Simulation summary

SnS-structured monolayer GeSe, at +4% strain along the zigzag axis with the other axis held, in a form that is relaxed from a start with the two planes slid opposite ways, and the metals close together between the chalcogens, on the polar form's lattice; PBEsol (remark: not checked against measurements; the gap closes, so it's sensitive to the k-mesh); relative energy (polar phase set to zero): 212.24 meV per 4-atom cell